Computed values

compound & system & method & remark & average energy per atom needed to remove all atoms of the cluster from the surface to vacuum as free atoms [eV] \\
\hline
Sn_2 supported on β-Si3N4 (10-10) with 4.5 NH2 per nm² and 4.5 NH per nm² & putative global minimum, unreacted with the surface & GGA-PBEsol & the same calculation in r2SCAN+rVV10 missed its lab check; may include a change of the surface itself; the program warned about an electronic state & 2.20 \\